Formula, System, Functional, C 2p share of the orbital emptied by vertical ionization [%], Sc 3d share of the orbital emptied by vertical ionization [%], H 1s share of the orbital emptied by vertical ionization [%], C 2s share of the orbital emptied by vertical ionization [%], Share of the orbital emptied by vertical ionization that lies outside the free atoms' occupied shells [%], Root-mean-square radius of the orbital emptied by vertical ionization [Å]
gaseous ScEt2(OH), name: diethyl(hydroxo)scandium, ωB97M-V//ωB97X-D3(BJ), 68, 14, 7, 4, 4, 2.0